HSE06+D3(BJ) predicts that a 2D form of ordered Ge0.5Sn0.5I2 (-1.5% in-plane biaxial strain) has a VBM depth below vacuum of 6.21 eV. DFT-PBE predicts that orthorhombic FeCoB [Pbcm] (+1.5% strain along the [001] axis, no transverse cell relaxation) has an average nearest-neighbour interatomic distance of 2.145 Å, a shortest B nearest-neighbour distance of 2.128 Å and a longest B–neighbour distance in the first coordination sphere of 2.186 Å.